Calculations on an intermediate in the gas-phase ligand-exchange reaction ReF6 + TiCl4 → ReClF5 + TiCl3F (doublet, before the old bond breaks but after the new one forms) with ωB97X-D3(BJ) yield a Ti-F bond distance (bond that forms during the reaction) of 2.01 Å and a titanium-fluorine bond order from Mayer analysis for the bond that the reaction forms of 0.35.